* ordered Mg0.5Zn0.5SnO2 (space group P4mm): LDA electron effective mass 0.37 m_e
* ordered GaSe0.75S0.25 (space group P3m1), -1% uniaxial deformation along [1-100]: PBE+D3(BJ) electron effective mass 0.14 m_e